{"compound": "AuCu2GeTe4", "space_group": "No. 39", "method": "SevenNet-0 (machine-learned potential)", "transverse sound velocity vt of the polycrystalline aggregate [km/s]": 0.992, "Debye characteristic temperature from elastic data [K]": 110.5}